strontium cobalt nitride (Sr2CoN2) in I4/mmm, temperature: 600 K by r2SCAN meta-GGA -> upper cut-off frequency enclosing 50% of the integrated spectral thermal conductivity κ(ω) 84 cm-1, upper cut-off frequency enclosing 90% of the integrated spectral thermal conductivity κ(ω) 152 cm-1